| compound | space group | system | method | remark | result |
|---|---|---|---|---|---|
| monoclinic CaIn2SiO6 | No. 9 | at p = 2 GPa | PBEsol | doubtful | hole mass (harmonic mean over directions) 2.345 m_e |
| orthorhombic Ca2MnO3 | No. 71 | +3.6% [010] uniaxial strain, lateral dimensions fixed | PBEsol | doubtful | hole mass (harmonic mean over directions) 5.387 m_e |
| rhombohedral Be2BO3H | No. 167 | -1.5% isotropic strain within the (0001) plane | r²SCAN | - | hole mass (harmonic mean over directions) 1.463 m_e; energy relative to the unstrained cell 6.141 meV/atom; mean in-plane stress, positive in tension -6.618 GPa |
| In3GaP4 | Amm2 | +1.5% biaxial strain in the (001) plane | PBEsol | - | hole mass (harmonic mean over directions) 0.146 m_e; energy relative to the unstrained cell 3.125 meV/atom; mean in-plane stress, positive in tension 1.397 GPa |
| tetragonal MgSn3O4 | No. 107 | applied [110]–[001] shear of +3.6% | r²SCAN+D3(BJ) | - | hole mass (harmonic mean over directions) 0.931 m_e; energy relative to the unstrained cell 1.251 meV/atom; shear stress 0.655 GPa |
| Tl3WO3F3 | R3 | - | TASK | doubtful | hole mass (harmonic mean over directions) 3.837 m_e |
| rhombohedral Al4ZrTi2O12 | No. 148 | under uniaxial strain of -1.5% in the [11-20] direction | r²SCAN | doubtful | hole mass (harmonic mean over directions) 1.955 m_e |
| triclinic C20H10I8O4 | No. 2 | - | rVV10 | doubtful | hole mass (harmonic mean over directions) 1.581 m_e |
| monoclinic In2SeS | No. 11 | - | LDA | - | hole mass (harmonic mean over directions) 0.150 m_e |
| 1T-HfS2 | P-3m1 | +2% uniaxial strain along [0001] | TASK | - | hole mass (harmonic mean over directions) 0.418 m_e |
| Sn2SeTe | - | nanosheet, biaxially strained in plane by -1% | r²SCAN | - | hole mass (harmonic mean over directions) 0.186 m_e; energy relative to the unstrained cell 1.580 meV/atom; mean in-plane stress, positive in tension -0.494 N/m |
| monoclinic LiAs3O8 | No. 12 | -3% isotropic strain within the (001) plane | r²SCAN | doubtful | hole mass (harmonic mean over directions) 2.252 m_e |